Simulation summary

DFT (r2SCAN) run on tetragonal Pd20AgAu3 (I4/mmm, tetragonal), uniaxially strained by +0.8% along [110] finished: mean transverse strain = -0.356 %
r2SCAN+rVV10 run on trigonal Zr2Hf2PtSe10 (P3m1, trigonal), uniaxially strained by +0.75% along [11-20] finished: mean transverse strain = -0.171 %
DFT (r2SCAN) run on tetragonal Pd12AuSn3 (P4/mmm, tetragonal), uniaxially strained by +2% along [001] finished: mean transverse strain = -0.811 %
DFT (r2SCAN) run on MgZnSiAl2 (I4mm), +2% uniaxial strain along [110] finished: mean transverse strain = -0.620 %